DFT results

Task: estimate the r2SCAN result for the V_Ta–F complex in hexagonal TaN in P-6m2 (F coordinated by 2 Ta and 4 N, vacancy formation energy included, F referenced to F2 gas and removed Ta to elemental Ta) (remark: not checked against measurements).
Answer: E_sol (no ZPE) 1.09 eV and E_sol (with ZPE) 1.15 eV

Task: estimate the PBEsol on r2SCAN geometries result for an Y atom dissolved interstitially in amorphous Ta2N (optimized from starting points in the largest free-volume pockets, avg. over sites) (remark: not checked against measurements; a learned potential made the glass; the glass settled further at some sites).
Answer: solution energy relative to bulk Y 0.00 eV

Q: What does r2SCAN give for Ru on Si's site in Ti5Si3 in P63/mcm (remark: not checked against measurements)?
A: The E_sol(Ru), μ_Ru = E_bulk(Ru), μ_Si = E_bulk(Si) is 1.80 eV.

Task: estimate the DD-PBE0 on r2SCAN geometries result for an Zn atom dissolved interstitially in amorphous ZrO2 (charge state 0, ground-state site in each structural model, averaged over models) (remark: not checked against measurements; a learned potential made the glass; charge or spin leaves the guest in some cells).
Answer: solution energy relative to a free Zn atom 0.50 eV

Task: estimate the optB86b-vdW on r2SCAN geometries result for Li_i in orthorhombic NiSi in Pnma (remark: not checked against measurements).
Answer: solution energy of Li relative to bulk Li 1.48 eV

Task: estimate the HSE06 on r2SCAN geometries result for a single Zn impurity atom in fluorosilicate glass (FSG) (SiOF) with 7% F (total charge +2, EF halfway between the band edges, sample mean over cells with the metal at each cell's lowest-energy site) (remark: not checked against measurements; the glass is a bond-switching model).
Answer: solution energy relative to a free Zn atom 1.32 eV

Task: estimate the RPBE on rescaled r2SCAN geometries result for N_i in tetragonal TiAl3 in I4/mmm (ground-state configuration, N adjacent to 4 Al and 2 Ti, N2 gas as the N reservoir) (remark: not checked against measurements).
Answer: E_sol (no ZPE) -0.36 eV and dissolution energy with r2SCAN zero-point correction -0.35 eV

Q: What does RPBE on r2SCAN geometries give for an extra Mo atom in amorphous TiB2 (relaxed from the largest voids, mean over sites) (remark: not checked against measurements; a learned potential made the glass; the glass settled further at some sites)?
A: The solution energy relative to bulk Mo is -0.67 eV.

Q: What does r2SCAN give for an Al atom dissolved interstitially in amorphous Zr2Al2O7 (total charge +3, EF halfway between the band edges, sample mean over cells with the metal at each cell's lowest-energy site) (remark: not checked against measurements; a learned potential made the glass)?
A: The solution energy relative to bulk Al is -3.40 eV and the solution energy relative to a free Al atom is -6.98 eV.

Task: estimate the DD-PBE0 on r2SCAN geometries result for an extra Ru atom in amorphous Si2N2O (charge +3, Fermi level at mid-gap, mean over cells' lowest sites) (remark: not checked against measurements; a learned potential made the glass; the guest binds to a flaw of the glass in some cells).
Answer: solution energy relative to a free Ru atom 2.00 eV

Q: What does optB86b-vdW on r2SCAN geometries give for W_Ta in hexagonal TaSi2 in P6_222 (element-rich limits at μi = μi(pure element) or where a vacancy formation energy reaches zero, other compounds neglected) (remark: not checked against measurements)?
A: The heat of solution of bulk tungsten at the Ta-rich limit is 0.68 eV and the heat of solution of bulk tungsten at the Si-rich limit is -0.68 eV.

Task: estimate the PBE0-D3(BJ) on r2SCAN+rVV10 geometries result for one He atom in amorphous SiO2 structure of typical density obtained via bond-switching moves (site of lowest insertion energy in one supercell, nearest atom of the unperturbed glass 3.07 Å from its center, tightest contact He–O 3.08 Å) (remark: not checked against measurements; the glass is a bond-switching model).
Answer: dissolution energy (referenced to the free gas, negative if favorable) -0.06 eV

Task: estimate the PBEsol on rescaled r2SCAN geometries result for Ar_i in cubic Cu in Fm-3m (most stable site, Ar takes a site of Cu and pushes that atom out, Ar next to 13 Cu, host Cu displaced off the lattice sites, Ar taken from Ar gas) (remark: not checked against measurements; the small cell strains the interstitial, raising its energy).
Answer: E_sol (no ZPE) 9.16 eV and dissolution energy with r2SCAN zero-point correction 9.19 eV

Q: What does PBEsol on r2SCAN geometries give for Au_i in tetragonal WSi2 in I4/mmm (remark: not checked against measurements; may not be converged with the cell's size)?
A: The solution energy of Au relative to bulk Au is 6.28 eV.

Task: estimate the RPBE on r2SCAN geometries result for Ru_N in tetragonal Ti2N in P4_2/mnm (element-rich limits at μi = μi(pure element) or where a vacancy formation energy reaches zero, other compounds neglected) (remark: not checked against measurements).
Answer: heat of solution of bulk ruthenium at the Ti-rich limit 2.84 eV and heat of solution of bulk ruthenium at the N-rich limit 6.39 eV

Q: What does rev-vdW-DF2 on r2SCAN+rVV10 geometries give for one Kr atom in amorphous fluorinated silicon oxide (SiOF) with 7 at.% fluorine (simulation cell Si36F8O68) (site of lowest insertion energy in one supercell, nearest atom of the unperturbed glass 2.99 Å from its center, tightest contact Kr–F 3.12 Å) (remark: not checked against measurements; the glass is a bond-switching model)?
A: The dissolution energy (referenced to the free gas, negative if favorable) is -0.24 eV.

Task: estimate the PBEsol on r2SCAN geometries result for an Cu atom dissolved interstitially in amorphous Si4O5N2 (total charge -1, EF halfway between the band edges, sample mean over cells with the metal at each cell's lowest-energy site) (remark: not checked against measurements; a learned potential made the glass).
Answer: solution energy relative to bulk Cu 1.88 eV and solution energy relative to a free Cu atom -2.20 eV

Task: estimate the rev-vdW-DF2 on r2SCAN+rVV10 geometries result for one H2O molecule in non-crystalline ZrO2 (site of lowest insertion energy in one supercell, nearest atom of the unperturbed glass 1.54 Å from its center, tightest contact H–O 1.49 Å) (remark: not checked against measurements; a learned potential made the glass; bonds of the glass change; for the intact gas, which may also react with the glass).
Answer: dissolution energy (referenced to the free gas, negative if favorable) -0.67 eV

Q: What does RPBE on r2SCAN geometries give for Al_Zr in hexagonal ZrB2 in P6/mmm (element-rich limits at μi = μi(pure element) or where a vacancy formation energy reaches zero, other compounds neglected) (remark: not checked against measurements; may not be converged with the cell's size)?
A: The heat of solution of bulk aluminum at the Zr-rich limit is 3.42 eV and the heat of solution of bulk aluminum at the B-rich limit is 0.43 eV.

Q: What does r2SCAN give for the V_Ni–C complex in trigonal Ni2Al3 in P-3m1 (C with 4 Al neighbors, incl. vacancy formation, μ_C from diamond, μ_Ni from pure Ni) (remark: not checked against measurements)?
A: The E_sol (no ZPE) is 3.93 eV.

Q: What does r2SCAN give for an interstitial Ga atom in amorphous hydrogenated silicon nitride, a-SiN:H, containing 20 at.% H (total charge +3, EF halfway between the band edges, sample mean over cells with the metal at each cell's lowest-energy site) (remark: not checked against measurements; the glass is a bond-switching model; the glass settled further in some cells; the guest binds to a flaw of the glass in some cells)?
A: The solution energy relative to bulk Ga is 4.95 eV and the solution energy relative to a free Ga atom is 2.11 eV.

Q: What does r2SCAN give for the V_Al–F complex in cubic ScAl in Pm-3m (F with 1 Al and 4 Sc neighbors, incl. Al vacancy formation, μ_F from HF with H2 as product, μ_Al from pure Al) (remark: not checked against measurements)?
A: The E_sol (no ZPE) is -0.23 eV and the E_sol (with ZPE) is -0.30 eV.

Q: What does r2SCAN give for Zn_Mo in tetragonal MoSi2 in I4/mmm (element-rich limits at μi = μi(pure element) or where a vacancy formation energy reaches zero, other compounds neglected) (remark: not checked against measurements; may not be converged with the cell's size)?
A: The heat of solution of bulk zinc at the Mo-rich limit is 4.15 eV and the heat of solution of bulk zinc at the Si-rich limit is 2.74 eV.

Task: estimate the optB86b-vdW on r2SCAN geometries result for W_Co in cubic CoSi2 in Fm-3m (remark: not checked against measurements).
Answer: E_sol(W), μ_W = E_bulk(W), μ_Co = E_bulk(Co) 3.30 eV